Crystal, Space group, Method, Remark, Result
Mg3Si2O5(OH)4, P31m, r²SCAN+rVV10 and r²SCAN, signs depend on the cell's orientation, piezoelectric coefficient d11 1.1 pC/N; piezoelectric coefficient d15 3.9 pC/N; piezoelectric coefficient d31 0.4 pC/N; piezoelectric coefficient d33 5.7 pC/N
Ag3AuSe2, R32, r2SCAN, signs depend on the cell's orientation, piezoelectric coefficient d11 13.5 pC/N; piezoelectric coefficient d14 -13.6 pC/N
Hf2ZrNi4Sb4, I-42m, r2SCAN, signs depend on the cell's orientation, piezoelectric coefficient d14 0.1 pC/N; piezoelectric coefficient d36 0.6 pC/N
Zn2MnTaO6, P1, r²SCAN+U and HSE06, signs depend on the cell's orientation, piezoelectric coefficient d31 4.3 pC/N; piezoelectric coefficient d32 3.6 pC/N; piezoelectric coefficient d33 -6.8 pC/N; piezoelectric coefficient d34 -5.2 pC/N; piezoelectric coefficient d35 -2.6 pC/N; piezoelectric coefficient d36 -2.4 pC/N
BaFe2(PO4)2, P1, r²SCAN+U and HSE06, signs depend on the cell's orientation, piezoelectric coefficient d11 1.4 pC/N; piezoelectric coefficient d12 -0.8 pC/N; piezoelectric coefficient d13 -0.6 pC/N; piezoelectric coefficient d14 2.2 pC/N; piezoelectric coefficient d15 1.2 pC/N; piezoelectric coefficient d16 -1.9 pC/N
ZnIn2Te3Se, P1, r²SCAN+rVV10 and r²SCAN, signs depend on the cell's orientation, piezoelectric coefficient d21 1.2 pC/N; piezoelectric coefficient d22 -1.7 pC/N; piezoelectric coefficient d23 0.5 pC/N; piezoelectric coefficient d24 3.4 pC/N; piezoelectric coefficient d25 -6.1 pC/N; piezoelectric coefficient d26 -0.2 pC/N
stannite Cu2BeSnS4, -, r2SCAN, signs depend on the cell's orientation, piezoelectric coefficient d14 2.8 pC/N; piezoelectric coefficient d36 0.5 pC/N
Sr3Co2NbO9, C2, r²SCAN+U and HSE06, signs depend on the cell's orientation, piezoelectric coefficient d14 -57.6 pC/N; piezoelectric coefficient d16 -81.6 pC/N; piezoelectric coefficient d21 -0.1 pC/N; piezoelectric coefficient d22 -2.2 pC/N; piezoelectric coefficient d23 0.3 pC/N; piezoelectric coefficient d25 3.0 pC/N
LiFeSe4O10, Pnc2, r²SCAN+U and HSE06, signs depend on the cell's orientation, piezoelectric coefficient d15 0.5 pC/N; piezoelectric coefficient d24 -0.3 pC/N; piezoelectric coefficient d31 2.3 pC/N; piezoelectric coefficient d32 0.4 pC/N; piezoelectric coefficient d33 -0.1 pC/N
K2ZnP4O12, Cc, r2SCAN, signs depend on the cell's orientation, piezoelectric coefficient d11 -0.9 pC/N; piezoelectric coefficient d12 0.6 pC/N; piezoelectric coefficient d13 2.1 pC/N; piezoelectric coefficient d15 -0.2 pC/N; piezoelectric coefficient d24 3.0 pC/N; piezoelectric coefficient d26 -5.1 pC/N
Y4Al4O11, P1, r2SCAN, signs depend on the cell's orientation, piezoelectric coefficient d31 -0.2 pC/N; piezoelectric coefficient d32 -0.4 pC/N; piezoelectric coefficient d33 0.2 pC/N; piezoelectric coefficient d34 -0.2 pC/N; piezoelectric coefficient d35 0.1 pC/N; piezoelectric coefficient d36 -0.7 pC/N
ZnNi2AsO6, P1, r²SCAN+U and HSE06, signs depend on the cell's orientation, piezoelectric coefficient d31 -1.3 pC/N; piezoelectric coefficient d32 -1.8 pC/N; piezoelectric coefficient d33 -0.3 pC/N; piezoelectric coefficient d34 -3.5 pC/N; piezoelectric coefficient d35 -0.6 pC/N; piezoelectric coefficient d36 -0.1 pC/N